Computed values

## BiGeScTe₄, freestanding sheet
HSE06 results
remark: doubtful
E_vac − E_VBM: 6.18 eV

## O₂Pt, freestanding sheet
optB88-vdW results
E_vac − E_VBM: 7.42 eV

## AgF, freestanding sheet, +1% in-plane biaxial strain
r2SCAN results
E_vac − E_VBM: 5.62 eV

## WMoO6, sheet, -1% biaxial strain in its plane
PBEsol results
remark: doubtful
E_vac − E_VBM: 8.79 eV

## Bi₂BrClO₂, freestanding sheet
HSE06 results
remark: doubtful
E_vac − E_VBM: 8.06 eV

## CrPS₄, freestanding sheet
rev-vdW-DF2 results
E_vac − E_VBM: 5.82 eV

## ZrSe3, sheet, +2.4% biaxial strain in its plane
PBEsol results
E_vac − E_VBM: 5.45 eV

## Mo2S2SeTe, sheet, +1.6% biaxial strain in its plane
HSE06 results
remark: doubtful
E_vac − E_VBM: 6.13 eV

## FIPb, freestanding sheet, in-plane uniaxial ε = +2%, ⊥ shortest lattice translation
N12-SX results
E_vac − E_VBM: 7.00 eV

## Br₃In₂P₃Si₂, freestanding sheet
PBEsol results
remark: doubtful
E_vac − E_VBM: 5.80 eV

## GeS₄Sn, freestanding sheet
PBEsol results
E_vac − E_VBM: 6.48 eV

## ClSbTe, freestanding sheet
LDA results
remark: doubtful
E_vac − E_VBM: 5.67 eV

## CrO₆W, freestanding sheet
r2SCAN results
remark: doubtful
E_vac − E_VBM: 9.36 eV

## GaInSSe, freestanding sheet, -0.75% in-plane biaxial strain
HSE06@PBE results
E_vac − E_VBM: 5.87 eV

## GaIn₃Te₄, freestanding sheet, uniaxial Δa/a0 = -1.5%, with a the shortest lattice vector
PBEsol results
remark: doubtful
E_vac − E_VBM: 5.41 eV

## S₃Sb₂, freestanding sheet, uniaxial Δa/a0 = -1.6%, with a the shortest lattice vector
PBEsol+D3 results
E_vac − E_VBM: 5.49 eV

## INU, freestanding sheet
PBEsol+SOC results
E_vac − E_VBM: 3.91 eV

## Cl₂Mg, freestanding sheet, +0.5% in-plane biaxial strain
TASK results
E_vac − E_VBM: 8.92 eV

## In₂SeTe, freestanding sheet
HSE06 results
remark: doubtful
E_vac − E_VBM: 6.20 eV

## SeSn, freestanding sheet
HSE06@PBE results
E_vac − E_VBM: 4.30 eV

## C₃NH₅Cl, freestanding sheet
HSEsol results
E_vac − E_VBM: 7.51 eV

## Br₃In, freestanding sheet
r2SCAN results
E_vac − E_VBM: 7.68 eV

## S₄Se₂Sn₃, freestanding sheet, +0.75% in-plane biaxial strain
PBEsol+D3 results
E_vac − E_VBM: 6.22 eV

## Al₂Br₃P₃Si₂, freestanding sheet
mTASK results
remark: doubtful
E_vac − E_VBM: 6.46 eV